Computed values

According to r2SCAN+U, GdCrTeO6 (P-31c, No. 163) has a density of 6.35 g/cm³ and an energy above competing phases of -16 meV/atom.
According to optB86b-vdW, Y3C (C2/m) has a density of 4.65 g/cm³, an energy above competing phases of 46 meV/atom and a states at Fermi level of 1.44 per eV per atom.
According to r2SCAN meta-GGA, RaTm2O4 (Cmcm, No. 63) has a density of 9.52 g/cm³ and an energy above competing phases of 85 meV/atom.
According to r2SCAN+D4, Ta2NbS6 (C2/m, No. 12) has a density of 5.88 g/cm³, an energy above competing phases of 22 meV/atom and a states at Fermi level of 0.35 per eV per atom.
According to r2SCAN0, Ba24Sr11YbO36 (Pmmm, No. 47) (spin-unpolarized) has a density of 5.91 g/cm³.
According to r2SCAN meta-GGA, La2Ni9Sb (Cmmm) has a density of 8.65 g/cm³, a cohesive energy of 4.66 eV/atom and a states at Fermi level of 0.65 per eV per atom.
Experimentally, Cu3AsSe4 (I-42m) has a density of 5.61 g/cm³. At the r2SCAN meta-GGA level, Cu3AsSe4 (P-43m) shows a density of 5.63 g/cm³, an energy above competing phases of 9 meV/atom, a cohesive energy of 3.27 eV/atom and a states at Fermi level of 0.32 per eV per atom.
At the r2SCAN meta-GGA level, Sm2Co2Cl (R-3m, No. 166) shows a density of 6.95 g/cm³, an energy above competing phases of -36 meV/atom and a states at Fermi level of 0.62 per eV per atom.
At the r2SCAN meta-GGA level, CaPd2Ga (P63/mmc, No. 194) (spin-unpolarized) shows a density of 6.95 g/cm³, a cohesive energy of 4.04 eV/atom and a states at Fermi level of 0.391 per eV per atom.
Experimentally, Zn3P2 (P42/nmc) has a density of 4.54 g/cm³ (tetragonal, calculated from unit cell). At the r2SCAN meta-GGA level, α-Zn3P2 (P42/nmc) shows a density of 4.69 g/cm³, an energy above competing phases of -72 meV/atom and a cohesive energy of 2.51 eV/atom.
At the r2SCAN+rVV10 level, Cd2Zn3S5 (R3m) shows a density of 4.49 g/cm³, an energy above competing phases of 31 meV/atom and a cohesive energy of 3.16 eV/atom.
At the r2SCAN meta-GGA level, Zr4RhCu (P4/mmm) shows a density of 7.58 g/cm³, an energy above competing phases of 25 meV/atom, a cohesive energy of 5.70 eV/atom and a states at Fermi level of 0.61 per eV per atom.
At the r2SCAN meta-GGA level, Al28BC21 (R3, No. 146) (spin-unpolarized) shows a density of 3.01 g/cm³, a cohesive energy of 5.48 eV/atom and a states at Fermi level of 0.093 per eV per atom.
At the r2SCAN meta-GGA level, Ni2CrS4 (C2/m) shows a density of 4.56 g/cm³, an energy above competing phases of 76 meV/atom, a cohesive energy of 4.13 eV/atom and a states at Fermi level of 0.40 per eV per atom.
At the r2SCAN meta-GGA level, Y5HfN6 (C2/m) shows a density of 6.99 g/cm³, an energy above competing phases of -6 meV/atom, a cohesive energy of 6.62 eV/atom and a states at Fermi level of 0.12 per eV per atom.
According to r2SCAN+rVV10, Y3Te2Se (C2/m, No. 12) has a density of 6.10 g/cm³, an energy above competing phases of 44 meV/atom, a cohesive energy of 5.15 eV/atom and a states at Fermi level of 0.38 per eV per atom.